First-principles data

We ran r²SCAN on HSE06 geometries on an iron–zinc defect pair (Fe_{Ga}–Zn_{Ga}) in beta-Ga2O3 (No. 12) (charge +2, spin 3, on the Ga site with 4 O at a mean 1.84 Å and the Ga site with 6 O at a mean 2.00 Å, about C1 symmetry, nucleus: O with 3 Ga at 1.87 to 2.04 Å, 5.77 Å from the atom with the most spin) (remark: the ground state is unsure; the sign means little, as η is near 1) and found that its ¹⁷O quadrupole coupling constant is 0.70 MHz.

When a lanthanum–vacancy defect pair (La_{Hf}–V_{O}) in ordered Hf0.5Zr0.5O2 (No. 7) (polar orthorhombic phase, Hf and Zr in alternate (001) planes, charge +2, spin 1/2, on the O site with 2 Hf and 1 Zr at a mean 2.11 Å, about C1 symmetry, nucleus: O with 2 Hf at 2.05 to 2.12 Å and 1 Zr at 2.16 Å, 2.68 Å from the atom with the most spin) is calculated with r²SCAN on HSE06 geometries (remark: the defect's images may have set the spin's place), the ¹⁷O quadrupole coupling constant is 0.72 MHz and the atomic spin population (Voronoi partitioning) is 0.058 electrons.

When a carbon–zinc defect pair (C_{Al}–Zn_{Al}) in alpha-Al2O3 (charge -1, spin 1/2, about C1 symmetry, nucleus: O with 1 C at 1.39 Å and 3 Al at 1.95 to 2.22 Å, 1.39 Å from the atom with the most spin) is calculated with r²SCAN on HSE06 geometries, the ¹⁷O quadrupole coupling constant is -9.26 MHz and the atomic spin population (Voronoi partitioning) is 0.068 electrons.

When a chromium dopant on a zirconium site (Cr_{Zr}) in m-ZrO2 (charge -1, spin 3/2, about C1 symmetry, nucleus: O with 1 Cr at 2.05 Å and 2 Zr at 2.06 to 2.14 Å, 2.05 Å from the atom with the most spin) is calculated with r²SCAN on HSE06 geometries, the ¹⁷O quadrupole coupling constant is -2.59 MHz and the atomic spin population (Voronoi partitioning) is 0.015 electrons.